r2SCAN on r2SCAN+rVV10 geometries run on clean NiSi(010) slab (Miller indices referred to the Pnma cell with b shortest), reacted HCl (split into Cl (on Si) and H (on Si)), at a coverage of 0.89/nm² (remark: the thin slab distorts; the surface is metastable, as it has a lower form; other products may be lower) finished: surface work function in the presence of the adsorbate = 4.94 eV
r2SCAN on r2SCAN+rVV10 geometries run on (2×2)-O/Ru(0001) (0.25 ML, hcp hollow), intact adsorbed PhSH, at a coverage of 0.99/nm² (remark: at best metastable, as a reacted form is lower) finished: surface work function in the presence of the adsorbate = 4.40 eV
r2SCAN on r2SCAN+rVV10 geometries run on bare TiN(100), intact adsorbed HNMe2, coverage 0.86 per nm² finished: surface work function in the presence of the adsorbate = 2.16 eV
r2SCAN on r2SCAN+rVV10 geometries run on bare C54-TiSi2(001), intact adsorbed AlMe2Cl, coverage 0.64 per nm² (remark: the thin slab distorts; the surface is metastable, as it has a lower form; at best metastable, as a reacted form is lower) finished: surface work function in the presence of the adsorbate = 3.88 eV